DFT results

formula & symmetry & system & theory & work function [eV] \\
\hline
fcc Fe$_{23}$B$_{6}$ & - & (100) facet & r2SCAN & 4.37 \\
Pt$_{2}$Ta & Cmcm & (100) facet & r2SCAN & 5.40 \\
Pt$_{4}$Cu$_{2}$SiB$_{2}$S$_{10}$ & P222$_{1}$ & (120) facet & r2SCAN & 5.81 \\
TiTaO4 & Pmc21 & (010) surface & PBEsol & 4.08 \\
Ir$_{3}$Lu$_{5}$ & P6$_{3}$/mcm & (10$\bar{1}$2) facet & r2SCAN & 3.35 \\
Re$_{2}$WTi & R$\bar{3}$m & (0001) facet & r2SCAN & 3.76 \\
Hf$_{2}$O & Pnnm & (110) facet & r2SCAN & 3.50 \\
OsRe$_{2}$ & P6$_{3}$/mmc & (20$\bar{2}$1) facet & r2SCAN+rVV10 & 5.06 \\
ReZr$_{8}$ & R$\bar{3}$ & (12$\bar{3}$2) facet & r2SCAN & 3.35 \\
LuPt2Ga2 & P-3m1 & (0001) surface & r2SCAN & 4.84 \\
ε-SnCu$_{3}$ & Pmmn & (121) facet & r2SCAN & 4.61 \\
PbSc2O2 & I4/mmm & (101) surface & r2SCAN & 3.91 \\